Relaxed structures from a DFT study of interstitial O near the interface of monoclinic HfO2(001) on amorphous SiO2

They can include metastable forms and reference structures, such as a clean host or a free molecule. Learned potentials proposed many of the starting structures, and made any amorphous part.

A periodic cell (Hf50O179Si39, charge +1, net moment 1 μB), relaxed in HSE06:
268
Lattice="11.4649 0 0 0.1224 11.5557 0 0 0 26.6217" pbc="T T T"
O 10.511 1.869 0.14
O 0.592 4.106 0.062
O 2.885 8.687 0.101
O 7.969 8.808 0.07
O 3.498 11.386 0.125
O 6.571 4.559 0.236
O 1.202 6.791 0.254
O 9.786 5.432 0.377
O 0.608 9.355 0.546
O 7.456 0.281 0.643
O 2.805 2.327 0.583
O 5.427 7.044 0.719
Hf 5.705 11.395 0.7
Hf 3.528 6.819 0.97
Hf 10.018 9.031 0.984
Hf 0.787 2.243 1.256
Hf 9.145 0.759 1.42
Hf 8.297 4.524 1.452
Hf 4.631 3.152 1.565
Hf 0.167 5.61 1.561
Hf 6.812 7.985 1.636
Hf 2.409 10.114 1.571
O 1.21 0.332 1.796
O 3.648 4.921 1.796
O 8.368 2.635 1.901
O 5.864 9.736 1.89
O 10.621 7.347 2.021
O 5.423 1.411 2.439
O 10.136 10.677 2.415
O 7.74 6.21 2.457
O 0.866 3.809 2.575
O 3.262 8.348 2.576
O 6.293 3.98 2.741
O 8.606 8.668 2.721
O 10.828 1.728 2.75
O 3.849 10.932 2.82
O 1.656 6.259 2.852
O 10.051 4.959 2.955
O 3.479 2.821 3.235
O 8.121 0.527 3.291
O 1.236 9.733 3.278
O 5.856 7.553 3.449
Hf 7.122 2.264 3.701
Hf 9.45 6.986 3.709
Hf 0.329 11.544 3.676
Hf 2.576 4.63 3.75
Hf 4.834 9.323 3.761
Hf 3.955 0.999 4.092
Hf 1.75 7.937 4.147
Hf 8.647 10.291 4.12
Hf 10.823 3.321 4.166
Hf 6.285 5.667 4.15
O 1.921 0.765 4.439
O 8.834 2.997 4.532
O 4.306 5.349 4.488
O 6.64 10.001 4.478
O 11.206 7.486 4.574
O 5.85 1.301 5.067
O 1.276 3.626 5.11
O 8.19 5.917 5.083
O 10.534 10.549 5.056
O 3.627 8.243 5.162
O 11.132 1.481 5.337
O 6.587 3.769 5.359
O 2.064 6.057 5.418
O 8.942 8.367 5.359
O 4.369 10.713 5.361
O 3.576 2.047 5.909
O 10.467 4.453 5.875
O 1.339 8.958 5.918
O 8.267 11.286 5.936
O 5.94 6.584 6.018
Hf 1.576 1.727 6.309
Hf 8.457 4.05 6.345
Hf 6.271 10.946 6.322
Hf 3.921 6.343 6.392
Hf 10.832 8.603 6.354
Hf 9.888 0.411 6.731
Hf 5.308 2.742 6.736
Hf 0.749 5.06 6.803
Hf 7.674 7.334 6.792
Hf 3.089 9.641 6.764
O 2.126 11.432 7.047
O 8.976 2.245 7.143
O 4.364 4.527 7.149
O 6.702 9.107 7.106
O 11.317 6.855 7.252
O 10.861 10.26 7.647
O 6.194 1.035 7.671
O 1.628 3.345 7.713
O 8.551 5.645 7.752
O 3.986 7.942 7.767
O 0.092 1.272 7.948
O 4.771 10.501 7.937
O 7.002 3.611 7.981
O 2.433 5.898 8.039
O 9.337 8.177 8.02
O 8.815 0.075 8.519
O 4.261 2.418 8.534
O 1.991 9.284 8.507
O 11.114 4.683 8.588
O 6.645 7.018 8.664
Hf 7.899 1.864 8.913
Hf 1.077 11.1 8.888
Hf 3.311 4.197 8.985
Hf 5.654 8.794 8.954
Hf 10.215 6.504 9.074
Hf 4.686 0.585 9.3
Hf 0.14 2.883 9.384
Hf 7.08 5.195 9.444
Hf 9.365 9.815 9.369
Hf 2.476 7.538 9.469
O 2.691 0.247 9.667
O 7.376 9.53 9.724
O 9.624 2.421 9.876
O 5.08 4.877 9.863
O 0.515 7.072 9.931
O 11.246 10.125 10.204
O 6.575 0.837 10.26
O 2.005 3.175 10.304
O 8.949 5.368 10.385
O 4.416 7.728 10.387
O 0.451 0.985 10.548
O 7.324 3.283 10.527
O 5.126 10.222 10.517
O 2.825 5.596 10.638
O 9.681 7.915 10.71
O 4.302 1.618 11.065
O 2.102 8.818 11.105
O 8.959 10.94 11.134
O 11.237 3.87 11.241
Hf 2.304 1.204 11.537
O 6.703 6.105 11.499
Hf 9.203 3.615 11.592
Hf 4.697 5.91 11.638
Hf 7.049 10.455 11.609
Hf 0.103 8.24 11.714
Hf 6.114 2.191 11.803
Hf 10.743 11.524 11.84
Hf 3.845 9.457 11.907
Hf 1.541 4.587 12.038
O 3.01 11.129 12.335
Hf 8.391 7.022 12.386
O 7.502 8.748 12.361
O 4.997 3.854 12.491
O 1.451 6.864 12.582
O 11 9.824 12.707
O 9.623 1.647 12.794
O 2.53 2.886 12.847
O 7.196 0.665 12.879
O 7.602 3.063 13.038
O 4.001 7.685 12.988
O 0.683 0.645 13.148
O 9.33 4.939 13.081
O 5.445 10.508 13.086
O 10.465 7.061 13.153
O 3.27 5.376 13.275
Si 3.984 3.105 13.549
O 4.769 1.597 13.593
Si 8.238 1.699 13.65
O 0.447 4.763 13.641
Si 2.709 6.872 13.595
Si 10.569 5.579 13.927
Si 5.025 0.052 14.241
O 8.045 6.919 14.35
O 1.601 9.825 14.263
Si 0.822 11.281 14.472
O 3.888 3.509 15.061
O 2.312 7.411 15.065
O 10.781 11.011 15.057
O 3.914 11.052 15.074
O 8.192 1.68 15.269
O 6.128 0.261 15.386
O 10.409 5.408 15.524
Si 1.615 8.802 15.534
O 8.968 9.082 15.536
O 1.508 0.413 15.714
Si 8.198 7.655 15.76
O 11.533 8.633 15.936
Si 10.349 9.753 15.999
Si 6.884 1.393 16.239
Si 2.894 11.133 16.307
O 6.001 2.752 16.435
O 6.74 7.895 16.383
Si 4.607 3.595 16.493
O 2.442 9.608 16.681
O 4.763 5.175 16.768
O 8.968 6.855 16.968
Si 10.222 5.847 17.064
O 3.541 2.983 17.524
O 10.224 10.284 17.5
O 3.415 0.335 17.563
O 0.077 6.609 17.602
O 4.55 7.728 17.628
O 7.201 0.778 17.696
Si 6.063 8.322 17.767
Si 4.152 6.174 17.895
O 6.31 9.903 17.896
O 2.566 6.034 18.039
O 10.017 4.639 18.163
Si 3.089 1.702 18.376
O 1.515 1.719 18.694
Si 7.038 11.087 18.722
Si 1.17 6.376 18.757
O 6.635 7.656 19.143
Si 10.07 10.574 19.065
O 4.87 5.689 19.256
O 10.761 0.361 19.414
O 8.477 10.694 19.371
Si 10.709 4.354 19.631
O 3.992 1.737 19.697
O 0.654 5.151 19.675
O 1.326 7.694 19.661
Si 0.39 1.461 19.831
O 10.758 9.385 19.928
O 5.972 11.408 19.888
O 11.009 2.817 19.974
Si 6.098 6.404 20.008
O 7.304 5.364 20.221
Si 0.733 8.915 20.505
O 1.835 10.113 20.462
Si 4.835 0.802 20.696
O 9.766 4.865 20.842
O 1.186 0.996 21.187
Si 8.297 5.022 21.446
O 5.838 1.731 21.543
O 5.487 6.814 21.463
O 3.689 0.004 21.558
Si 2.21 11.244 21.573
O 7.756 3.633 22.143
O 5.226 4.199 22.054
O 0.552 8.499 22.068
Si 6.271 3.011 22.397
O 8.273 6.293 22.48
Si 5.083 5.724 22.583
O 1.734 10.635 23.023
O 3.605 5.867 23.163
Si 0.765 9.366 23.41
O 6.099 5.897 23.835
Si 7.476 6.717 23.833
O 6.116 2.476 23.933
O 10.8 9.856 23.965
O 7.132 8.259 24.158
O 10.165 0.736 24.367
O 1.867 4.484 24.389
O 11.203 3.047 24.452
O 8.305 10.47 24.52
Si 3.299 5.18 24.597
O 1.359 8.455 24.607
O 3.632 1.526 24.698
O 10.975 5.627 24.703
Si 9.835 10.801 24.82
Si 4.916 2.514 24.986
O 4.331 4.004 25.049
Si 0.442 4.368 25.061
O 8.382 6.201 25.058
Si 11.104 1.668 25.234
Si 7.3 9.437 25.267
Si 9.866 6.348 25.62
O 1.163 1.163 25.701
O 3.385 6.248 25.74
O 5.974 10.211 25.734
Si 2.792 1.154 26.024
O 10.303 7.838 25.964
O 7.49 3.916 26.179
Si 1.378 8.266 26.2
O 9.982 10.791 26.447
O 5.337 2.032 26.502

A periodic cell (Hf50O179Si39), relaxed in HSE06:
268
Lattice="11.4649 0 0 0.1224 11.5557 0 0 0 26.6217" pbc="T T T"
O 10.503 1.862 0.112
O 0.532 4.094 0.1
O 2.888 8.61 0.132
O 8 8.901 0.125
O 3.428 11.286 0.071
O 1.212 6.739 0.233
O 6.09 3.959 0.283
O 6.436 6.567 0.283
O 2.773 2.264 0.519
O 9.614 5.334 0.53
O 0.604 9.323 0.508
O 7.444 0.241 0.666
Hf 5.681 11.355 0.661
Hf 10.014 9.055 0.972
Hf 3.278 6.697 1.101
Hf 0.779 2.23 1.241
Hf 7.626 4.578 1.197
O 5.373 6.673 1.256
Hf 9.101 0.853 1.418
Hf 4.668 3.121 1.387
Hf 11.522 5.576 1.615
Hf 2.42 10.1 1.564
O 3.473 4.778 1.749
Hf 6.911 7.972 1.708
O 1.201 0.313 1.792
O 8.29 2.766 1.791
O 5.79 9.631 1.819
O 10.624 7.373 2.022
O 5.461 1.438 2.377
O 10.115 10.719 2.403
O 0.877 3.776 2.575
O 7.794 6.153 2.584
O 3.291 8.331 2.597
O 10.819 1.746 2.747
O 8.611 8.689 2.722
O 6.256 4.064 2.803
O 1.717 6.285 2.765
O 3.876 10.953 2.774
O 8.164 0.619 3.3
O 3.535 2.826 3.283
O 10.361 5.147 3.284
O 1.252 9.733 3.272
O 5.993 7.644 3.591
Hf 0.218 0 3.659
Hf 7.134 2.346 3.664
Hf 2.613 4.583 3.71
Hf 9.485 6.984 3.743
Hf 4.86 9.33 3.746
Hf 3.985 1.026 4.053
Hf 8.67 10.342 4.093
Hf 10.852 3.346 4.18
Hf 6.322 5.707 4.19
Hf 1.77 7.937 4.157
O 1.939 0.772 4.426
O 4.306 5.436 4.44
O 6.655 10.118 4.41
O 8.848 3.071 4.508
O 11.238 7.565 4.58
O 5.873 1.341 5.04
O 1.306 3.626 5.122
O 10.551 10.561 5.051
O 8.23 5.946 5.175
O 3.648 8.254 5.169
O 11.153 1.471 5.34
O 4.387 10.716 5.348
O 6.599 3.798 5.373
O 2.05 6.074 5.401
O 8.954 8.403 5.37
O 3.601 2.016 5.929
O 1.368 8.978 5.927
O 8.289 11.296 5.933
O 10.499 4.372 5.983
O 5.951 6.565 6.085
Hf 1.598 1.735 6.293
Hf 10.851 8.628 6.346
Hf 6.29 10.977 6.289
Hf 8.477 4.068 6.354
Hf 3.925 6.361 6.37
Hf 9.909 0.426 6.72
Hf 5.323 2.755 6.714
Hf 0.772 5.067 6.799
Hf 7.699 7.351 6.802
Hf 3.116 9.66 6.752
O 2.136 11.441 7.049
O 8.966 2.237 7.131
O 4.338 4.522 7.115
O 6.699 9.125 7.076
O 11.312 6.859 7.239
O 6.212 1.05 7.659
O 1.65 3.353 7.723
O 10.88 10.28 7.651
O 8.574 5.654 7.797
O 4.001 7.958 7.769
O 4.786 10.525 7.931
O 0.106 1.29 7.952
O 7.016 3.63 7.987
O 2.449 5.921 8.033
O 9.353 8.198 8.029
O 8.834 0.089 8.524
O 4.295 2.441 8.545
O 2.014 9.303 8.512
O 11.163 4.714 8.632
O 6.678 7.049 8.69
Hf 7.912 1.876 8.9
Hf 5.667 8.812 8.935
Hf 1.092 11.113 8.879
Hf 3.323 4.207 8.967
Hf 10.232 6.516 9.072
Hf 4.705 0.601 9.285
Hf 0.162 2.895 9.379
Hf 7.103 5.212 9.442
Hf 9.382 9.834 9.36
Hf 2.493 7.555 9.454
O 2.708 0.265 9.665
O 7.391 9.554 9.712
O 5.094 4.905 9.847
O 9.637 2.446 9.867
O 0.53 7.107 9.923
O 11.261 10.135 10.206
O 6.59 0.847 10.252
O 2.025 3.183 10.308
O 8.965 5.389 10.416
O 4.428 7.743 10.388
O 7.338 3.297 10.528
O 5.139 10.232 10.51
O 0.467 0.994 10.55
O 2.833 5.604 10.63
O 9.695 7.924 10.721
O 4.32 1.619 11.069
O 2.114 8.834 11.107
O 8.972 10.949 11.138
O 11.255 3.865 11.258
Hf 2.322 1.211 11.528
O 6.713 6.114 11.511
Hf 9.219 3.626 11.589
Hf 4.709 5.926 11.62
Hf 7.062 10.459 11.597
Hf 0.119 8.253 11.708
Hf 6.131 2.2 11.791
Hf 10.756 11.532 11.834
Hf 3.857 9.466 11.897
Hf 1.558 4.591 12.028
O 3.021 11.138 12.341
Hf 8.412 7.025 12.374
O 7.518 8.751 12.354
O 5.009 3.857 12.48
O 1.464 6.873 12.571
O 11.014 9.835 12.711
O 9.633 1.648 12.797
O 2.543 2.89 12.847
O 7.203 0.67 12.876
O 7.613 3.069 13.038
O 4.008 7.703 12.992
O 9.351 4.935 13.094
O 5.457 10.508 13.082
O 0.688 0.648 13.155
O 10.482 7.064 13.161
O 3.288 5.387 13.264
Si 3.999 3.11 13.537
O 4.781 1.602 13.597
Si 8.245 1.703 13.644
O 0.476 4.778 13.648
Si 2.719 6.879 13.584
Si 10.591 5.581 13.93
Si 5.032 0.054 14.23
O 1.602 9.816 14.264
O 8.061 6.924 14.351
Si 0.819 11.271 14.466
O 3.905 3.524 15.049
O 2.311 7.4 15.061
O 10.781 11.004 15.063
O 3.918 11.055 15.065
O 8.192 1.68 15.266
O 6.132 0.25 15.382
O 10.423 5.393 15.53
Si 1.617 8.791 15.53
O 8.966 9.082 15.562
O 1.505 0.396 15.716
Si 8.21 7.644 15.766
O 11.537 8.629 15.947
Si 10.354 9.75 16.009
Si 6.887 1.383 16.233
Si 2.896 11.119 16.295
O 5.996 2.735 16.443
O 6.753 7.858 16.406
Si 4.604 3.581 16.489
O 2.455 9.591 16.673
O 4.767 5.155 16.788
O 8.99 6.849 16.973
Si 10.237 5.834 17.068
O 3.519 2.961 17.499
O 10.24 10.29 17.509
O 3.41 0.315 17.56
O 0.103 6.584 17.599
O 4.556 7.708 17.641
O 7.21 0.765 17.689
Si 6.068 8.307 17.779
Si 4.167 6.154 17.918
O 6.314 9.89 17.881
O 2.583 6.005 18.08
O 10.02 4.639 18.183
Si 3.072 1.685 18.361
O 1.5 1.697 18.689
Si 7.036 11.075 18.711
Si 1.178 6.363 18.772
Si 10.067 10.567 19.074
O 6.627 7.67 19.174
O 4.902 5.675 19.271
O 10.746 0.357 19.439
O 8.471 10.679 19.368
O 3.975 1.728 19.68
Si 10.704 4.352 19.656
O 0.645 5.157 19.704
O 1.329 7.695 19.655
Si 0.387 1.451 19.842
O 10.753 9.374 19.932
O 5.961 11.396 19.867
O 11.017 2.813 19.984
Si 6.099 6.418 20.047
O 7.322 5.408 20.281
Si 0.732 8.908 20.509
O 1.828 10.11 20.458
Si 4.825 0.795 20.674
O 9.76 4.841 20.874
O 1.19 0.987 21.192
O 5.829 1.74 21.494
Si 8.3 5.011 21.504
O 5.45 6.82 21.485
O 3.812 11.546 21.541
Si 2.212 11.231 21.578
O 5.19 4.202 22.034
O 0.555 8.482 22.066
O 7.726 3.615 22.154
Si 6.231 3.008 22.384
Si 5.046 5.717 22.598
O 8.298 6.236 22.585
O 1.745 10.605 23.02
O 3.591 5.888 23.219
Si 0.77 9.341 23.416
O 6.065 5.849 23.841
O 6.055 2.432 23.898
Si 7.458 6.624 23.93
O 10.813 9.842 23.969
O 7.206 8.18 24.244
O 10.144 0.736 24.329
O 11.3 3.005 24.439
O 1.79 4.7 24.467
O 8.312 10.441 24.497
O 3.494 1.436 24.568
O 1.363 8.412 24.601
Si 3.302 5.19 24.662
O 10.806 5.53 24.79
Si 9.836 10.799 24.806
Si 4.805 2.39 24.899
O 4.187 3.866 24.954
Si 0.392 4.368 25.108
Si 11.109 1.631 25.218
O 8.257 5.989 25.178
Si 7.331 9.419 25.294
O 1.124 1.058 25.69
O 5.975 10.172 25.694
Si 9.732 6.225 25.767
O 3.572 6.183 25.857
Si 2.762 1.071 25.972
O 10.184 7.73 26.021
Si 1.392 8.232 26.196
O 5.156 1.716 26.351
O 10.002 10.8 26.421

A periodic cell (Hf50O179Si39), relaxed in HSE06:
268
Lattice="11.4649 0 0 0.1224 11.5557 0 0 0 26.6217" pbc="T T T"
O 10.503 1.853 0.13
O 0.553 4.098 0.065
O 2.87 8.664 0.094
O 7.959 8.825 0.069
O 3.471 11.356 0.119
O 1.198 6.764 0.241
O 6.052 4.403 0.366
O 2.798 2.319 0.548
O 9.676 5.366 0.468
O 0.601 9.347 0.542
O 7.461 0.269 0.645
O 5.408 7.108 0.722
Hf 5.701 11.403 0.7
Hf 3.519 6.797 0.953
Hf 10.007 9.038 0.985
Hf 0.785 2.242 1.244
Hf 7.891 4.458 1.223
Hf 9.133 0.789 1.422
Hf 4.662 3.152 1.469
Hf 0.134 5.601 1.587
Hf 6.825 7.983 1.645
Hf 2.411 10.108 1.564
O 1.209 0.332 1.796
O 3.638 4.913 1.795
O 8.345 2.672 1.879
O 5.881 9.744 1.901
O 10.634 7.368 2.013
O 5.448 1.433 2.4
O 7.751 6.186 2.426
O 10.14 10.701 2.412
O 0.906 3.791 2.557
O 3.275 8.361 2.574
O 8.617 8.684 2.715
O 10.831 1.751 2.754
O 6.303 3.995 2.814
O 1.674 6.273 2.835
O 3.862 10.951 2.803
O 3.515 2.838 3.24
O 10.284 5.099 3.187
O 8.138 0.549 3.297
O 1.249 9.745 3.282
O 5.882 7.566 3.464
Hf 0.216 0.004 3.669
Hf 7.151 2.295 3.708
Hf 2.613 4.632 3.717
Hf 9.482 6.975 3.698
Hf 4.847 9.337 3.747
Hf 3.971 1.03 4.062
Hf 6.319 5.678 4.148
Hf 1.765 7.94 4.137
Hf 8.663 10.299 4.108
Hf 10.856 3.36 4.165
O 1.939 0.78 4.431
O 8.862 3.027 4.532
O 4.327 5.374 4.489
O 6.656 10.016 4.476
O 11.222 7.547 4.57
O 5.862 1.313 5.055
O 1.302 3.639 5.112
O 8.211 5.926 5.1
O 10.544 10.555 5.055
O 3.644 8.25 5.161
O 11.155 1.471 5.345
O 6.609 3.774 5.388
O 2.074 6.072 5.417
O 8.951 8.38 5.369
O 4.382 10.719 5.356
O 3.595 2.049 5.913
O 10.496 4.404 5.949
O 1.361 8.969 5.924
O 8.281 11.297 5.935
O 5.96 6.595 6.032
Hf 1.593 1.737 6.296
Hf 10.849 8.617 6.343
Hf 6.284 10.958 6.306
Hf 8.482 4.057 6.352
Hf 3.94 6.355 6.376
Hf 9.904 0.419 6.719
Hf 5.321 2.751 6.727
Hf 3.107 9.651 6.75
Hf 0.775 5.067 6.796
Hf 7.695 7.345 6.785
O 2.14 11.443 7.048
O 8.977 2.241 7.144
O 4.373 4.534 7.149
O 6.717 9.12 7.109
O 11.322 6.858 7.243
O 10.878 10.275 7.648
O 6.209 1.047 7.669
O 1.65 3.354 7.719
O 8.57 5.657 7.766
O 4.003 7.955 7.767
O 4.787 10.515 7.936
O 0.106 1.286 7.953
O 7.022 3.622 7.996
O 2.451 5.913 8.042
O 9.355 8.19 8.029
O 8.828 0.081 8.523
O 4.28 2.429 8.542
O 2.01 9.297 8.509
O 11.15 4.703 8.616
O 6.662 7.028 8.674
Hf 7.913 1.869 8.908
Hf 5.669 8.802 8.943
Hf 1.09 11.109 8.879
Hf 3.324 4.205 8.977
Hf 10.231 6.512 9.068
Hf 4.703 0.594 9.291
Hf 0.158 2.892 9.379
Hf 7.098 5.204 9.439
Hf 9.379 9.827 9.36
Hf 2.491 7.55 9.456
O 2.707 0.254 9.669
O 7.392 9.534 9.729
O 9.638 2.433 9.877
O 5.095 4.889 9.866
O 0.529 7.096 9.925
O 11.257 10.13 10.204
O 6.587 0.841 10.26
O 2.02 3.179 10.308
O 8.962 5.377 10.397
O 4.426 7.734 10.391
O 0.466 0.989 10.549
O 7.338 3.289 10.534
O 5.139 10.226 10.515
O 2.835 5.599 10.637
O 9.694 7.915 10.723
O 4.317 1.62 11.069
O 2.112 8.83 11.107
O 8.969 10.948 11.137
O 11.252 3.869 11.253
Hf 2.319 1.207 11.528
O 6.714 6.115 11.512
Hf 9.217 3.622 11.59
Hf 4.709 5.92 11.629
Hf 7.062 10.455 11.605
Hf 0.117 8.248 11.709
Hf 6.129 2.196 11.797
Hf 10.754 11.531 11.832
Hf 3.854 9.463 11.9
Hf 1.554 4.59 12.032
O 3.022 11.136 12.344
Hf 8.411 7.026 12.379
O 7.522 8.754 12.37
O 5.008 3.855 12.491
O 1.462 6.87 12.573
O 11.013 9.834 12.708
O 9.633 1.647 12.8
O 2.54 2.888 12.846
O 7.204 0.669 12.881
O 7.613 3.068 13.042
O 4.006 7.702 12.997
O 9.349 4.939 13.087
O 5.456 10.505 13.086
O 0.688 0.647 13.152
O 10.483 7.066 13.165
O 3.285 5.385 13.271
Si 3.995 3.104 13.541
O 4.778 1.598 13.597
Si 8.245 1.702 13.649
O 0.47 4.775 13.65
Si 2.716 6.877 13.589
Si 10.587 5.581 13.932
Si 5.03 0.051 14.234
O 1.599 9.818 14.265
O 8.069 6.92 14.354
Si 0.818 11.274 14.465
O 3.89 3.51 15.054
O 2.304 7.403 15.064
O 10.779 11.009 15.06
O 3.916 11.053 15.069
O 8.191 1.68 15.271
O 6.129 0.253 15.386
O 10.418 5.393 15.532
Si 1.613 8.795 15.534
O 8.965 9.09 15.559
O 1.504 0.4 15.713
Si 8.215 7.649 15.765
O 11.533 8.638 15.952
Si 10.35 9.759 16.01
Si 6.883 1.387 16.236
Si 2.893 11.123 16.297
O 5.993 2.741 16.44
O 6.754 7.859 16.395
Si 4.599 3.585 16.489
O 2.451 9.596 16.676
O 4.76 5.163 16.77
O 8.998 6.862 16.974
Si 10.242 5.842 17.07
O 3.521 2.972 17.509
O 10.231 10.305 17.508
O 3.404 0.325 17.559
O 0.113 6.588 17.591
O 4.562 7.714 17.638
O 7.201 0.773 17.695
Si 6.075 8.309 17.772
Si 4.173 6.159 17.91
O 6.325 9.891 17.874
O 2.59 6.017 18.081
O 10.023 4.654 18.19
Si 3.068 1.693 18.364
O 1.495 1.71 18.688
Si 7.032 11.078 18.713
Si 1.185 6.375 18.77
Si 10.065 10.583 19.074
O 6.644 7.665 19.159
O 4.92 5.668 19.251
O 10.741 0.375 19.438
O 8.468 10.691 19.373
O 1.329 7.711 19.647
O 3.968 1.728 19.684
Si 10.71 4.37 19.663
O 0.654 5.17 19.704
Si 0.384 1.466 19.844
O 10.757 9.392 19.93
O 5.943 11.382 19.863
O 11.017 2.83 19.991
Si 6.116 6.41 20.029
O 7.337 5.398 20.264
Si 0.735 8.922 20.507
O 1.834 10.123 20.462
Si 4.827 0.799 20.674
O 9.776 4.872 20.883
O 1.188 1 21.192
O 5.859 1.748 21.457
Si 8.306 5.022 21.501
O 5.469 6.819 21.464
O 3.689 0.01 21.557
Si 2.209 11.245 21.584
O 5.238 4.204 22.031
O 7.758 3.615 22.148
O 0.557 8.493 22.063
Si 6.265 2.999 22.371
Si 5.06 5.72 22.58
O 8.273 6.26 22.568
O 1.726 10.624 23.023
O 3.569 5.849 23.128
Si 0.755 9.353 23.415
O 6.048 5.905 23.844
O 6.071 2.391 23.866
Si 7.432 6.705 23.897
O 10.784 9.838 23.953
O 7.1 8.262 24.163
O 10.16 0.72 24.348
O 11.209 3.019 24.442
O 1.778 4.57 24.368
O 8.294 10.461 24.507
O 3.581 1.456 24.643
Si 3.259 5.155 24.564
O 1.339 8.438 24.609
O 10.836 5.57 24.748
Si 9.823 10.79 24.812
Si 4.875 2.444 24.924
O 4.243 3.914 24.916
Si 0.379 4.366 25.072
Si 11.098 1.644 25.229
O 8.282 6.226 25.169
Si 7.284 9.442 25.27
O 1.148 1.129 25.697
O 3.422 6.187 25.733
Si 9.776 6.296 25.721
O 5.96 10.223 25.725
Si 2.782 1.123 26.006
O 10.271 7.785 26.01
O 7.1 3.92 26.096
Si 1.36 8.245 26.207
O 5.262 1.914 26.432
O 9.982 10.784 26.432
